First-principles data

crystal  symmetry  functional  bulk modulus K [GPa]
Ni2Zn3Ge  Fd-3m  r²SCAN  141